Simulation summary

| Crystal | Symmetry | Case | Theory | Result |
|---|---|---|---|---|
| GdNbO4 | C2/c | -2% uniaxial strain along [010] | DFT-HSE06 | harmonic average of the effective mass of holes over crystal directions 1.584 m_e; largest local spin magnetic moment μ_spin 6.940 Bohr magnetons |
| TaW2 | P63/mmc, hexagonal | - | DFT-HSE06 | volume per atom 17 Å3/atom |
| N2PY2 | I4/mmm, tetragonal | - | MACE-MPA-0 (machine-learned potential) | formation enthalpy -0.6 eV/atom |
| Nb5Ni3 | P4/mmm, tetragonal | - | DFT-PBEsol | density of electronic states g(E) within roughly 0.2 eV on either side of the Fermi level 0.836 states/eV per atom |
| niobium(IV) sulfide | R-3m, rhombohedral | uniaxially strained by +3% along [1-100] | HSE06+D3(BJ) | density of electronic states g(E) within roughly 0.2 eV on either side of the Fermi level 0.468 states/eV per atom; average Fermi velocity 5.701 10⁵ m/s; total energy per atom referenced to zero strain 8.008 meV atom⁻¹; uniaxial stress (tension positive) 4.341 GPa |
| HfN3Ti2 | P21/m, monoclinic | - | DFT-PBEsol | lowest ω_opt(Γ) (< 0 if imaginary) 124.2 cm-1 |
| Al8Ge | I4/mmm, tetragonal | - | DFT-HSE06 | density of electronic states g(E) within roughly 0.2 eV on either side of the Fermi level 0.354 states/eV per atom |
| Ag5Al3 | P3m1 | - | HISS | calculated Eg 0.0 eV |
| Mg2Sn2STe3 | P4mm | - | DFT-r2SCAN | formation enthalpy -0.6 eV/atom |
| Ca2AuO2Cl | R-3m | +1% biaxial strain in the (0001) plane | DFT-PBEsol | volume per atom 19 Å3/atom |
| Ga3Ti2 | Cmcm, orthorhombic | - | SevenNet-0 (machine-learned potential) | formation enthalpy -0.4 eV/atom |
| BIn5P6 | C2/m, monoclinic | - | AM05 | formation enthalpy 0.2 eV/atom |